Within rev-vdW-DF2, the reaction Ti(N(CH3)2)(Cp)* → Ti(Cp)* + N(CH3)2* on Al-terminated γ-TiAl(110) (remark: this method puts whole depositions too far uphill) is found to have a reaction energy (each species adsorbed separately) of 0.12 eV.
Within r²SCAN+rVV10, tetragonal (P4mm) PbTiO3(001) sandwiched between SrO-terminated SrIrO3(001) electrodes under short-circuit conditions (17 cation planes thick, ending in TiO2, cubic perovskite SrIrO3 strained to fit the film, abrupt single-domain model, planes counted from the interface that the polarization points away from) (remark: not checked against measurements) is found to have a density of states at the Fermi level in cation plane 1 of 0.0024 per eV per cation, a density of states at the Fermi level in cation plane 2 of 0.0013 per eV per cation, a density of states at the Fermi level in cation plane 3 of 0.00013 per eV per cation, a density of states at the Fermi level in cation plane 4 of 2e-05 per eV per cation, a density of states at the Fermi level in cation plane 5 of 3.7e-06 per eV per cation and a density of states at the Fermi level in cation plane 6 of 3e-07 per eV per cation.
Within r²SCAN ΔSCF on r²SCAN+rVV10 geometries, a Hf atom (in C6H18HfN3; bonded to 3 N, and to 2 O of the surface) of the adsorbed product of the step O-H* + Hf(NMe2)4 → O-Hf(NMe2)3* + HNMe2 on In2O3(111) (bixbyite, hydroxylated, bridging OH: 3.4 nm⁻²) (at a coverage of 0.56/nm²) (remark: not checked against measurements; the product may have lower forms; less sure for a transition metal in a compound) is found to have a core-level Hf 4f7/2 binding-energy shift (relative to Hf bonded to 4 N in gaseous Hf(NMe2)4) of -0.56 eV, an initial-state part of the Hf 4f7/2 shift (relative to Hf bonded to 4 N in gaseous Hf(NMe2)4) of 0.25 eV and a final-state (screening) part of the Hf 4f7/2 shift (relative to Hf bonded to 4 N in gaseous Hf(NMe2)4) of -0.81 eV.
Within PBEsol (partly with r²SCAN force constants) + T-matrix and Boltzmann transport, antimony substituting for gallium (Sb_{Ga}) in corundum-type gallium(III) oxide (neutral, defect concentration 1 × 10²⁰ cm⁻³) (remark: the same calculation in r2SCAN missed its lab check) is found to have a lattice thermal conductivity at 300 K (perpendicular to c) of 13.0 W/(m K) and a lattice thermal conductivity at 300 K (along c) of 13.1 W/(m K).
gaseous Me2NNH2 (name: 1,1-dimethylhydrazine) was studied in r²SCAN-D4//ωB97X-D3(BJ) (remark: this method's mean absolute error is over its lab check's limit), where its vertical ionization energy equals 8.54 eV.
Within PBEsol ΔSCF on r²SCAN+rVV10 geometries, a C atom (in C2H6InO3; bonded to 3 H and In) of the adsorbed product of the step O-InMe2* + O3 → O-InMe(OOOMe)* (earlier: InMe3 binds at O-H and loses Me as CH4) on (101)-oriented α-cristobalite SiO2 with a single-silanol surface concentration of 4.9 × 10¹⁴ cm⁻² (at a coverage of 0.61/nm²) (remark: not checked against measurements; the product may have lower forms) is found to have a core-level C 1s binding-energy shift (relative to C bonded to 3 H and In in gaseous InMe3) of 0.51 eV.
Within HSE06, C on O's site in B-Ta2O5 (space group C2/c) (on the 8f site with 2 Ta neighbours at a mean 1.92 Å) (remark: an unsure finite-size correction; the host's gap is unsure) is found to have a transition level above valence band (+6/+4) of 2.82 eV and a transition level below conduction band (+6/+4) of 1.94 eV.
A Zn atom (bonded to 5 O; 3.51 Å from the defect) at an O vacancy holding one H (charge -1; as H on metal; the missing O was bonded to 1 In, 1 Ga and 2 Zn; nearest metals Ga at 1.9 Å, Zn at 2.0 Å, Zn at 2.3 Å, In at 2.9 Å and Zn at 3.5 Å) in amorphous In-Ga-Zn oxide (In:Ga:Zn = 1:3:6) was studied in r2SCAN (remark: not checked against measurements; a learned potential made the glass; it may ionize in a larger cell; metals trap two of the electrons, and in HSE06 such forms are almost never as stable as charge +1; without the cell's charged background, about 0.2 eV higher per unit of positive charge; with the core hole its sign may differ), where its initial-state Zn 1s binding-energy shift (relative to its element's mean in the defect-free film) equals -0.05 eV and its initial-state Zn 1s binding-energy shift (relative to the same atom without the defect) equals -0.15 eV.
The initial uptake of HfCl4 after the inhibitor C6H6 (100 Pa; a layer with a one-molecule gap in each cell wherever it stays) on clean (110) surface of tungsten in comparison with amorphous SiO2 bearing 4.1 OH per square nanometer (at 10 Pa precursor) was studied in transition-state theory on rev-vdW-DF2//r²SCAN+rVV10 (no better than guessing on published processes) (remark: this method missed its lab check on sticking probabilities; first steps on ideal surfaces, not a film's selectivity; one patch of a glass that a learned potential made; the slab has a lower form; this approach missed its lab check on selectivity; uptake on W(110) may be too high), where its log10 of the uptake rate on W(110) over that on SiO2 (150 °C) equals 0.1, its log10 of the uptake rate on W(110) over that on SiO2 (250 °C) equals 0.4 and its log10 of the uptake rate on W(110) over that on SiO2 (350 °C) equals 1.0.
Within PBEsol on r²SCAN geometries, rhodium substituting for silicon (Rh_{Si}) in TiSi2 (titanium disilicide) (space group Fddd, No. 70) (rich conditions defined by equilibrium with the elemental solids or by vacancy formation energies falling to zero, other intermetallic or compound phases disregarded) (remark: not checked against measurements) is found to have a solution energy (Ti-rich, Rh from bulk Rh) of 0.14 eV and a solution energy (Si-rich, Rh from bulk Rh) of 1.14 eV.
antipolar orthorhombic Pbca ZrO2 with cation fractions of 6.25% yttrium and 6.25% niobium (polar-phase (001) in-plane lattice, ε_∥ = -2%, this phase in its lowest-energy epitaxial orientation, single quasirandom Zr28Y2Nb2O64 supercell) was studied in r2SCAN (remark: not checked against measurements), where its shortest edge of the pseudocubic cell equals 4.979 Å, its middle edge of the pseudocubic cell equals 5.187 Å and its longest edge of the pseudocubic cell equals 5.277 Å.
Within optB88-vdW//rev-vdW-DF2, CO adsorbed on the (100) face of CoSi terminated by both cobalt and silicon and already bearing 15.4 silicon adatoms per square nanometer (A = 1.17 nm²) (remark: the same calculation in rev-vdW-DF2 missed its lab check on clean surfaces) is found to have an adsorption energy (negative if bound) of -0.85 eV and a change in adsorption energy from the clean surface (positive if weaker) of 1.19 eV.
Within r²SCAN+rVV10, a polar o-phase (Pca21) Hf0.5Zr0.5O2 (011) film with 8 layers of metal ions and vacuum on both sides (polar axis along c, alternating Hf and Zr planes, 1 H2O adsorbed per 37 Å² surface cell on each side) (remark: not checked against measurements; it may have no barrier to the lower form; only metastable) is found to have a mean bond length of OH bound to 2 cations (at the polarization's negative face) of 2.21 Å and a mean Bader charge of OH bound to 2 cations (at the polarization's negative face) of -0.71 e.
Within PBEsol, Sr- and Ta-codoped o-ZrO2 (Pca2₁), Sr at 3.12% and Ta at 6.25% of the cation sublattice (unstressed, disorder represented by a single Zr29Ta2SrO64 quasirandom cell) is found to have a mean static permittivity (at fixed strain) of 27.0, a static permittivity along the long axis a (at fixed strain) of 23.3, a static permittivity along b (at fixed strain) of 30.0 and a static permittivity along the polar axis c (at fixed strain) of 27.6.
Within TASK on r²SCAN geometries, 4H-SiC (P63mc) with B on 6.25% of the C sites (3.0×10²¹ cm⁻³) (periodic array of neutral dopants, site beside 4 Si (quasi-cubic), at the undoped r2SCAN lattice, site symmetry 3m, no spin-orbit coupling) (remark: not checked against measurements; another form is close in energy, and other methods may prefer it; its carriers are neither clearly free nor bound) is found to have a shift of the conduction band edge on doping (aligned at the host's cores) of 0.154 eV, a spectral weight kept by the conduction band edge of 98 %, a share of the conduction band edge on B of 1.9 % and a spin splitting of the conduction band edge (minority minus majority) of 0.017 eV.
Within r²SCAN+rVV10, one Ar atom on free-standing monolayer h-BN with a triangular nine-atom hole (six B and three N) whose 9 rim atoms each carry one H (activated complex for permeation) is found to have a distance from the sheet's mid-plane of 0.01 Å, a lateral distance from the defect's centre of 0.42 Å, a Bader charge of Ar of 0.00 e, a shortest distance from the guest Ar to the sheet's H of 2.37 Å, a widening of the opening (mean in-plane move of the nearest atoms away from the guest) of 0.08 Å and a largest displacement of an atom of the sheet of 0.34 Å.
The band of the N-H stretch of weakly hydrogen-bonded NH bonded to three Ga (6 modes per cell) on GaN(10-10), with one NH2 on each top Ga and one H on each top N (1.0 nm² cell) was studied in rev-vdW-DF2, where its mean length of the stretching bonds equals 1.037 Å.
Within RPBE//rev-vdW-DF2, loss of one H atom from adsorbed AlH3 to the surface, forming AlH2* and H*, on Al-terminated RuAl(100) (remark: this method puts whole depositions too far uphill) is found to have a reaction energy (each species adsorbed separately) of 0.28 eV.
MnP-type NiSi with Cl substituted on Ni sites at the (111) twin boundary (solute concentration at the boundary of 1 atom/1.14 nm²) was studied in r2SCAN (remark: not checked against measurements; the cut leaves faces that lie above the crystal's plain ones), where its Rice-Wang change in the work of separation per solute atom (negative if embrittling) (solute at its most stable site on either fracture surface) equals -5.21 eV, its change in the work of separation per area (solute at its most stable site on either fracture surface) equals -0.73 J/m² and its free-surface segregation energy from a substitutional site in bulk NiSi (negative if bound) (solute at its most stable site on either fracture surface) equals -7.02 eV.
Within a collision-limit estimate on r²SCAN-D4//PBE0-D3(BJ), the gas-phase reaction As(OH) → As + OH (remark: not checked against measurements) is found to have a log10 of an upper bound on the high-pressure rate constant in s⁻¹ (200 °C) of -19.7, a log10 of an upper bound on the high-pressure rate constant in s⁻¹ (300 °C) of -13.6 and a log10 of an upper bound on the high-pressure rate constant in s⁻¹ (400 °C) of -9.3.
Within PBEsol, antipolar Pbca-HfO2 with 6.25% of the host cations replaced by cerium (unstressed, disorder represented by a single Hf30Ce2O64 quasirandom cell) is found to have a shortest edge of the pseudocubic cell of 5.022 Å, a middle edge of the pseudocubic cell of 5.073 Å and a longest edge of the pseudocubic cell of 5.235 Å.
Within ωB97M-V//ωB97X-D3(BJ), gaseous ZrCl4(NMe3) (name: tetrachloro(trimethylamine)zirconium) is found to have a N 2p share of the orbital emptied by vertical ionization of 49 %, a Cl 3p share of the orbital emptied by vertical ionization of 22 %, a H 1s share of the orbital emptied by vertical ionization of 16 %, a C 2p share of the orbital emptied by vertical ionization of 7 % and a root-mean-square radius of the orbital emptied by vertical ionization of 2.3 Å.
Within B2GP-PLYP-D3(BJ)//ωB97X-D3(BJ), gaseous FeH2(CO)2 (name: dicarbonyldihydridoiron) (remark: not checked against measurements; spin-contaminated) is found to have a vertical electron affinity of 1.45 eV and an anion vertical detachment energy of 2.04 eV.
gaseous Te(NH2) (name: amidotellurium) was studied in binary-encounter-Bethe (BEB) theory on Hartree-Fock orbitals with an ωB97M-V threshold (remark: not checked against measurements), where its total electron-impact ionization cross section at 10 eV equals 0.677 Å², its total electron-impact ionization cross section at 12 eV equals 1.57 Å², its total electron-impact ionization cross section at 15 eV equals 2.85 Å², its total electron-impact ionization cross section at 20 eV equals 4.58 Å², its total electron-impact ionization cross section at 30 eV equals 6.68 Å² and its total electron-impact ionization cross section at 50 eV equals 7.94 Å².
Within r²SCAN-D4//ωB97X-D3(BJ), the gas-phase dissociative electron attachment e⁻ + GeCl3(dmae) → GeCl2(dmae) + Cl⁻ (dmae: 2-dimethylaminoethoxo) (remark: not checked against measurements) is found to have a thermochemical threshold energy at 0 K of -0.12 eV.
A Zn atom (bonded to 4 O; 2.58 Å from the defect) at interstitial H (charge -1; as a hydroxyl; nearest metals Ga at 2.2 Å, Zn at 2.2 Å, Ga at 2.5 Å, Zn at 2.6 Å and In at 3.1 Å) in amorphous multicomponent oxide with In, Ga and Zn cations in a mole ratio of 4:2:3 was studied in HSE06 on r²SCAN geometries (remark: such values missed their lab check; a learned potential made the glass; metals trap two of the electrons, and in HSE06 such forms are almost never as stable as charge +1; includes a lasting rearrangement of the glass), where its quadrupole coupling C_Q of ⁶⁷Zn equals 46.7 MHz.
Within r2SCAN, CsCl-type AgSc (geometry optimized at the r²SCAN level) is found to have a mean Fermi velocity of 5.84 ×10⁵ m/s.
Within a collision-limit estimate on PBE0-D3(BJ), the gas-phase reaction TeCl(SMe) → TeCl + SMe (remark: not checked against measurements; spin-orbit coupling is treated only roughly) is found to have a log10 of an upper bound on the high-pressure rate constant in s⁻¹ (200 °C) of -6.9, a log10 of an upper bound on the high-pressure rate constant in s⁻¹ (300 °C) of -2.7 and a log10 of an upper bound on the high-pressure rate constant in s⁻¹ (400 °C) of 0.2.
Within r²SCAN with HSE06 band edges, Cl on O's site in tetragonal PbTiO3 (space group P4mm) (on the 1b site with 1 Ti neighbours at a mean 1.76 Å, with the pure elements as reservoirs) (remark: not checked against measurements) is found to have a formation energy with Fermi level in mid gap of 1.83 eV and a most stable charge with Fermi level in mid gap of 1 e.
Within RPBE, missing O atom near the interface of amorphous ZrO2 with amorphous SiO2 (0.3 Å into the amorphous ZrO2 from interface 1, total charge 0, reaction: the O vacancy + H2 → 2 H on its cations) (remark: one path at one site in one model; the H2 is bound to the site; may include a change elsewhere in the stack; the reactants have a lower arrangement; not checked against measurements) is found to have an energy of the initial state relative to the neutral site alone and H2 in the gas of 0.92 eV.
Within r²SCAN+rVV10, the reaction Si-O + HCl → Si-Cl + H-O of one molecule with one Si-O bond in organosilicate glass (SiCOH) with one methyl group to each Si (modelled as Si22C22O33H66) (at one 1.65 Å bond picked for a low product, with the attacked Si bonded to 3 O and 1 C, and the leaving O to 2 Si at an angle of 128° to the bond, in the product) (remark: the glass is a bond-switching model) is found to have a Bader charge of the attacked Si of 3.07 e, a Bader charge of the leaving O of -1.46 e, a Bader charge of the molecule's Cl of -0.77 e and a Bader charge of the transferred H of 0.64 e.
Within HSE06 ΔSCF on r²SCAN+rVV10 geometries, a Cl atom (bonded to Hf of the surface; accepting an H bond from O) of reacted SiCl4 (split into Cl3Si (on Hf and O) and Cl (on Hf)) on hydroxylated monoclinic HfO2(-111), with 2.3 terminal OH and 2.3 bridging OH per nm² (coverage 0.76 per nm²) (remark: not checked against measurements; other products may be lower) is found to have a core-level Cl 2p3/2 binding-energy shift (relative to Cl bonded to Si in gaseous SiCl4) of -4.00 eV.